formula	symmetry	case	functional	Seebeck coefficient at 600 K (doping 1e+18 per cm³) [μV/K]	Seebeck coefficient at 600 K (doping 1e+19 per cm³) [μV/K]	Seebeck coefficient at 600 K (doping 1e+20 per cm³) [μV/K]	Seebeck coefficient at 600 K (doping 1e+21 per cm³) [μV/K]
BaMg2O3	Immm	mobile holes (h⁺)	HSE06+SOC	670	473	290	174